Computed values

Crystal, Space group, Case, Functional, Remark, Result
ZrIr2Zn, "Fm-3m, No. 225", -, r2SCAN meta-GGA, -, theoretical band gap 0.00 eV
RhNi3, Pmmn, -, PET-OMat-S (machine-learned potential), -, volume 11.8 Å³/atom
Cs4Na2Li2TeSe3, Fmm2, -, B3LYP, doubtful: it includes the strain energy of another functional's geometry, energy of mixing from Cs2NaLiTe2 and Cs2NaLiSe2 in the P-4m2 structure 8.368 meV/atom
ordered Hf1.5Zr0.5Co2Zn, "C2, No. 5", -, WC, doubtful: it includes the strain energy of another functional's geometry, energy of mixing from Hf2Co2Zn and Zr2Co2Zn in the Immm structure 0.681 meV/atom
Li2NbO3 (010) surface, "C2/m, No. 12", 4.4 Å slab, HSE06 hybrid DFT, -, electron affinity 1.89 eV
Hf6C3O2, "C2/m, No. 12", -, HSE12s, -, density of states within about 0.4 eV of the Fermi level 0.238 states/eV per atom
Sr2Cu2ZnO2S2, I4/mmm, "(100) surface, 4.0 Å film", HSE06 hybrid DFT, -, surface energy 0.73 J/m2
Ag5In2Sn, Pmmm, "neutral Ag vacancy (site 2 of 4), 32-atom cell, from the pure elements", r2SCAN+SOC, doubtful: it includes the strain energy of another functional's geometry, formation energy 0.03 eV
Cd2ZnSeTe2 (100) surface, "I-4m2, No. 119", 11.0 Å slab, r2SCAN meta-GGA, -, electron affinity 3.87 eV
RhAu4 (110) surface, "I4/m, No. 87", 13.5 Å slab, r2SCAN meta-GGA, -, density of states within about 0.2 eV of the Fermi level 0.798 states/eV per atom
ordered Mg3Si1.5Ge0.5, "Amm2, No. 38", -, DFT-LDA, -, density of states within about 0.4 eV of the Fermi level 0.284 states/eV per atom
MgRh2In (110) surface, "Fm-3m, No. 225", 8.9 Å slab, GGA-PBEsol, -, theoretical band gap 0.00 eV